CsKCoO3 in P21/m / HSE06 hybrid DFT / calculated band gap 3.09 eV
B1 Pd8 Pr1 in Cmmm / r2SCAN+rVV10 (remark: 4f moments left out) / net spin moment 0.00 Bohr magnetons per atom
Ge4 La2 Mn1 in Amm2 / r2SCAN meta-GGA / maximum atomic magnetic moment μ_max 3.46 μB / net magnetization 0.00 T / magnitude of the spin polarisation of the Fermi-level density of states 0.0 % / E(lowest non-FM order) − E(FM) -30 meV per magnetic atom
Fe1 Ni1 Sn1 in F4̄3m / r2SCAN meta-GGA / density 7.83 g/cm^3 / decomposition energy (negative if stable) 150 meV per atom / cohesion energy 4.18 eV/atom / density of states at the Fermi level 0.45 per eV per atom